Experiment gives ClK (Fm-3m) an electron affinity of 0.38 eV (single crystal, additively coloured crystal with K colloids, 300-450 C, assuming metal work function 2.2 eV, electronic conductivity temperature dependence). With PBE+D3(BJ)-ATM, we obtain for rocksalt ClK(110) surface (11.3 Å thick layer) an E$_{vac}$ − E$_{CBM}$ of 1.43 eV.